DFT results

* V-doped Ge (Fd-3m, 3.4×10²⁰ cm⁻³, 0.781 at.% substitutional V), periodic charge-neutral doping, pristine r2SCAN lattice constants, SOC not included, using the L-valley conduction band edge: r2SCAN (remark: not checked against measurements) ε̄_d(maj) − EV of the V d level in the conduction band, majority spin 0.990 eV, E_min(V d, majority spin, CB) − E_VBM 0.74 eV, E_top(majority-spin V d, CB) − E_VBM 1.19 eV, occupancy of the majority-spin V d-like state in the CB 0.0 %, V-projected weight of the spin-majority V d states in the conduction band 42 %